First-principles data

We ran hybrid DFT (HSE06) on Ir on Al's site in α-Al2O3 (R-3c) (net spin 1 μB at charge +1 and 0 μB at charge 0) and found that its charge-state transition level (1+/0) referenced to the VBM is 2.38 eV and its charge-state transition level (1+/0) under the CBM is 5.73 eV.